crystal & space group & theory & remark & result & observed \\
\hline
IrFe & Pm$\bar{3}$m & r2SCAN & - & bulk modulus 258 GPa & - \\
MoFe$_2$O$_6$ & Cc & r2SCAN+U & - & density 5.16 g/cm³; energy above competing phases 60 meV/atom & - \\
SnBeP$_2$ & I$\bar{4}$2d & r2SCAN & - & density 3.96 g/cm³; energy above competing phases 5 meV/atom; cohesive energy 3.75 eV/atom & - \\
Ru$_2$P$_2$S & Pbcn & r2SCAN+rVV10 & - & formation energy -0.47 eV/atom & - \\
alpha-NbO$_5$P & - & r2SCAN & - & formation energy -2.69 eV/atom & - \\
BN & P6$_3$mc & HSE06+D3 & - & formation energy -1.37 eV/atom & BN (hexagonal, P63/mmc): formation enthalpy = -59.97 kcal/mol (298 K, fluorine combustion calorimetry) \\
Mn$_2$Ti$_4$SiC$_5$ & P6$_3$/mmc & r2SCAN & - & density 5.22 g/cm³; energy above competing phases 58 meV/atom; cohesive energy 6.34 eV/atom; states at Fermi level 0.21 per eV per atom & - \\
Cu$_2$Ru$_5$Hf & Pma2 & r2SCAN & the magnetic order is undecided & magnetic moment 0.07 μB/atom & - \\
CrBi$_2$S$_4$ & P$\bar{1}$ & r2SCAN+rVV10 & - & volume 22.2 Å³/atom & - \\
Sn$_7$Cs$_7$SbSe$_{12}$ & R3 & rev-vdW-DF2 & - & density 4.61 g/cm³; energy above competing phases 93 meV/atom & - \\
ThSe$_2$ & Pnma & r2SCAN+rVV10 & - & bulk modulus 88 GPa & - \\
HfSr$_2$S$_4$ & Pbam & HSE06 & - & bulk modulus in HSE06 56 GPa; shear modulus in HSE06 30 GPa; Young's modulus in HSE06 77 GPa & - \\
MgCu$_4$O$_3$ & Pm & r2SCAN & - & largest atomic moment 0.59 μB; magnetisation 0.00 T; size of the spin polarisation at Fermi level 0.00 %; lead of parallel spins over the best other order -37 meV per magnetic atom & - \\
InHg$_4$AsSe$_4$ & R3m & r2SCAN+rVV10 & - & volume 28.8 Å³/atom & - \\
Hf$_2$ZnO$_5$ & Cmcm & r2SCAN & - & theoretical least direct gap 4.60 eV & - \\
LaYMgO4 & Pnma & r2SCAN & - & magnetic moment 0.00 μB/atom & - \\